DFT results

Task: estimate the r²SCAN result for NbPdAu₂ [Pmmn].
Answer: formation enthalpy -0.2 eV/atom